Relaxed structures from a DFT study of K on Zn's site in MgZnO2 (Pmc21)

They can include metastable forms and reference structures, such as a clean host or a free molecule. Learned potentials proposed many of the starting structures, and made any amorphous part.

A periodic cell (KMg16O32Zn15, charge +1, net moment 2 μB), relaxed in DD-RSH-CAM:
64
Lattice="-6.5291 5.614 5.1527 -6.5291 5.614 -5.1527 -6.5291 -5.614 5.1527" pbc="T T T"
Mg -6.594 4.648 -2.579
Mg -9.778 4.707 -2.574
O -8.211 3.732 -1.984
O -4.92 3.784 -2.01
O -9.843 6.551 -1.976
Mg -9.786 0.927 -0.165
Zn -11.432 3.768 -0.118
Mg -6.546 0.958 -0.008
Mg -3.268 0.975 0.014
Zn -4.926 3.735 -0.016
Zn -8.186 3.753 -0.018
Mg -9.812 6.59 -0.028
Zn -11.454 9.364 0.009
O -11.416 1.864 0.167
O -8.206 1.845 0.568
O -4.921 1.85 0.575
O -6.553 4.645 0.631
O -13.054 4.704 0.584
O -9.821 4.712 0.59
O -11.431 7.484 0.599
O -13.076 10.316 0.595
Mg -9.78 -1.116 2.514
Zn -8.007 1.939 2.502
Mg -13.211 4.789 2.513
Mg -9.675 4.83 2.515
Mg -6.559 -0.916 2.576
Zn -14.707 1.828 2.578
K -11.314 1.949 2.611
Zn -4.894 1.872 2.555
Mg -6.527 4.64 2.574
Zn -14.681 7.521 2.566
Zn -11.447 7.503 2.576
O -4.907 -1.822 3.029
O -16.3 6.476 3.003
O -8.203 3.754 3.148
O -8.143 -1.859 3.174
O -6.519 0.931 3.184
O -14.687 3.741 3.153
O -4.927 3.735 3.181
O -13.078 6.578 3.191
O -9.799 6.61 3.202
O -13.276 0.786 3.287
O -11.438 4.241 3.322
O -9.419 0.691 3.386
Mg -6.55 -4.678 5.08
Mg -6.513 0.968 5.14
Zn -14.698 3.735 5.135
Zn -8.158 -1.896 5.158
Mg -13.121 0.908 5.192
Zn -8.17 3.752 5.157
Zn -11.441 3.779 5.435
Mg -9.774 0.904 5.458
O -8.15 -3.764 5.735
O -11.444 1.856 5.699
O -8.131 1.871 5.743
O -16.337 4.718 5.735
O -9.804 -0.995 5.781
O -14.732 1.876 5.758
O -13.106 4.721 5.773
O -9.776 4.72 5.769
Mg -9.822 -1.046 7.728
Zn -14.685 1.893 7.722
Zn -11.462 1.854 7.818
O -13.109 0.881 8.263
